Computed values

We ran DFT (r2SCAN) on As4 Ga4 Hg1 S1 in No. 160 and found that its density is 5.78 g/cm³, its energy above competing phases is 13 meV/atom and its cohesive energy is 3.05 eV/atom. We ran DFT (r2SCAN) on the (213) surface of Ag6SiO4(SO4) in I41/amd and found that its surface energy is 0.62 J/m2.